Simulation summary

## FePtPd$_6$ (space group P4/mmm, #123), on the lattice of FePtNi6
LAK results
near-Fermi-level density of states (DOS, window half-width ≈ 0.2 eV): 0.656 states/eV per atom
electron spin polarization in an energy window around E$_F$: -38.44 %
maximum spin magnetic moment on a single atom: 3.249 μB

## Nb2CSi (space group R-3m)
SCAN results
near-Fermi-level density of states (DOS, window half-width ≈ 0.2 eV): 0.649 states/eV per atom
mean Fermi velocity ⟨v$_F$⟩: 5.153 10⁵ m/s

## Ta$_5$Al$_2$C$_3$ (space group R-3m, #166)
DFT (PBEsol) results
near-Fermi-level density of states (DOS, window half-width ≈ 0.2 eV): 0.199 states/eV per atom

## Ti5AlI2 (space group I4/mmm)
r2SCAN+rVV10 results
remark: doubtful: the average over energy may be far from the value at the Fermi level itself, and can even change the other way
near-Fermi-level density of states (DOS, window half-width ≈ 0.2 eV): 0.925 states/eV per atom

## ordered NbAs$_{0.5}$P$_{0.5}$ (space group Imm2, #44), +2% biaxial strain in the (100) plane
PBE+SOC results
near-Fermi-level density of states (DOS, window half-width ≈ 0.2 eV): 0.188 states/eV per atom

## GeSi6C (space group Pm), +3% biaxial strain in the (010) plane
DFT (PBEsol) results
remark: doubtful
near-Fermi-level density of states (DOS, window half-width ≈ 0.2 eV): 0.132 states/eV per atom

## IrCo3 (space group P-6m2)
DFT (PBEsol) results
near-Fermi-level density of states (DOS, window half-width ≈ 0.2 eV): 1.205 states/eV per atom
mean Fermi velocity ⟨v$_F$⟩: 2.738 10⁵ m/s
electron spin polarization in an energy window around E$_F$: -15.04 %
maximum spin magnetic moment on a single atom: 1.765 μB

## RhCu (space group P-6m2, #187)
DFT (PBEsol) results
near-Fermi-level density of states (DOS, window half-width ≈ 0.2 eV): 1.296 states/eV per atom
mean Fermi velocity ⟨v$_F$⟩: 3.006 10⁵ m/s
electron spin polarization in an energy window around E$_F$: -22.29 %
maximum spin magnetic moment on a single atom: 0.400 μB

## AgAu2Sn (space group R3m)
r2SCAN+D3(BJ) results
near-Fermi-level density of states (DOS, window half-width ≈ 0.2 eV): 0.239 states/eV per atom

## CrTiHfN$_3$ (space group Imm2, #44)
DFT-LDA results
near-Fermi-level density of states (DOS, window half-width ≈ 0.2 eV): 0.373 states/eV per atom
electron spin polarization in an energy window around E$_F$: -20.43 %
maximum spin magnetic moment on a single atom: 1.854 μB

## MgSnS$_2$ (space group P4/mmm, #123), on the lattice of MgPbS2
revPBE+D3(BJ) results
near-Fermi-level density of states (DOS, window half-width ≈ 0.2 eV): 0.052 states/eV per atom

## TaNbCo6 (space group P-6m2), -1.5% uniaxial strain along [11-20]
DFT (PBEsol) results
near-Fermi-level density of states (DOS, window half-width ≈ 0.2 eV): 0.972 states/eV per atom

## HfNb$_2$N$_3$ (space group P-3m1, #164)
r2SCAN meta-GGA results
near-Fermi-level density of states (DOS, window half-width ≈ 0.2 eV): 0.417 states/eV per atom

## TaCo$_2$ (space group Fd-3m, #227)
DFT (PBEsol) results
near-Fermi-level density of states (DOS, window half-width ≈ 0.2 eV): 1.399 states/eV per atom
electron spin polarization in an energy window around E$_F$: -16.43 %
maximum spin magnetic moment on a single atom: 0.305 μB

## CrFeNiZn (space group P4mm, #99)
optB86b-vdW results
near-Fermi-level density of states (DOS, window half-width ≈ 0.2 eV): 1.381 states/eV per atom
mean Fermi velocity ⟨v$_F$⟩: 1.686 10⁵ m/s
electron spin polarization in an energy window around E$_F$: -5.55 %
maximum spin magnetic moment on a single atom: 2.663 μB

## umangite (Cu$_3$Se$_2$), +2.25% biaxial strain in the (001) plane, other dimensions held
DFT (PBE) results
near-Fermi-level density of states (DOS, window half-width ≈ 0.2 eV): 0.851 states/eV per atom